Simulation summary

KYTe2 (space group R-3m), on the lattice of KLaTe2; LAK; calculated minimum direct band gap: 2.620 eV
Zn2CaO3 (space group I4/mmm, No. 139); SevenNet-0 (machine-learned potential); min. optical phonon freq. at Γ (imag. as negative): -103.1 1/cm
ordered Mg0.5Zn0.5O (space group R3m, No. 160), +0.75% isotropic strain within the (0001) plane; PBE+D3; cell volume per atom: 12.2 Å3/atom
ordered Ba0.5Sr0.5Al4 (space group Cmmm, No. 65); DFT-PBEsol; calculated band gap: 0.00 eV